First-principles data

compound  space group  theory  result
CdBi<sub>4</sub>Te<sub>7</sub>  P-3m1, trigonal  the study of doping limits (r²SCAN+rVV10, against HSE06's band edges)  E<sub>CBM</sub> − E<sub>pin</sub> for n-type doping 0.216 eV; E<sub>pin</sub>(p-type) − E<sub>VBM</sub> 0.36 eV
CuAgS  Pnma, orthorhombic  the study of doping limits (r²SCAN, against HSE06's band edges)  E<sub>CBM</sub> − E<sub>pin</sub> for n-type doping 0.58 eV; E<sub>pin</sub>(p-type) − E<sub>VBM</sub> -0.28 eV
InYSe<sub>3</sub>  R3m, rhombohedral  the study of doping limits (r²SCAN+rVV10, against HSE06's band edges)  E<sub>CBM</sub> − E<sub>pin</sub> for n-type doping -0.42 eV; E<sub>pin</sub>(p-type) − E<sub>VBM</sub> 0.38 eV
ordered Mg<sub>0.875</sub>Hg<sub>0.0625</sub>Zn<sub>0.0625</sub>O  P4/mmm, tetragonal  the study of doping limits (r²SCAN, against HSE06's band edges)  E<sub>CBM</sub> − E<sub>pin</sub> for n-type doping 2.61 eV; E<sub>pin</sub>(p-type) − E<sub>VBM</sub> -0.11 eV
alpha-CrCdO<sub>4</sub>  -  the study of doping limits (r²SCAN, against HSE06's band edges)  E<sub>CBM</sub> − E<sub>pin</sub> for n-type doping -0.12 eV; E<sub>pin</sub>(p-type) − E<sub>VBM</sub> 1.75 eV; minimum of the electron and hole doping limits -0.12 eV
SnHgK<sub>2</sub>Se<sub>4</sub>  I-42m, tetragonal  the study of doping limits (r²SCAN+rVV10, against HSE06's band edges)  E<sub>CBM</sub> − E<sub>pin</sub> for n-type doping 0.35 eV
CeNa<sub>2</sub>O<sub>3</sub>  C2/c, monoclinic  the study of doping limits (r²SCAN, against HSE06's band edges)  E<sub>CBM</sub> − E<sub>pin</sub> for n-type doping 0.11 eV; E<sub>pin</sub>(p-type) − E<sub>VBM</sub> 1.36 eV
AuInSe2  I-42m  the study of doping limits (r²SCAN+rVV10, against HSE06's band edges)  E<sub>CBM</sub> − E<sub>pin</sub> for n-type doping 0.65 eV